harmonic transition-state theory on r²SCAN+rVV10//rev-vdW-DF2 predicts that the reaction CO* → C* + O* on Si-terminated CoSi2(111) precovered with 16.1 Si per nm² (simulation cell of 1.12 nm² in the surface plane) (remark: the same calculation in rev-vdW-DF2 missed its lab check on clean surfaces' barriers; the surface itself rearranges) has a log10 of the backward rate constant in s⁻¹ (300 °C, per site at unit coverages) of -1.4.
PBEsol ΔSCF on r²SCAN+rVV10 geometries predicts that a C atom (in a molecule with no bond to the surface; bonded to H and 2 C; one of 2 alike) of intact adsorbed pyrrole on Al2O3 (amorphous, 7.2 surface OH per nm²) (surface coverage 0.90 nm⁻²) (remark: not checked against measurements; one small patch, and a learned potential made the glass; the surface is metastable, as it has a lower form; a bond of the surface opens) has a core-level C 1s binding-energy shift (relative to C bonded to H and 2 C in gaseous pyrrole) of -0.82 eV.